DFT results

In3Al2P5 (R3m), -1.2% biaxial strain in the (0001) plane by DFT (PBE) → volume 23.7 Å³/atom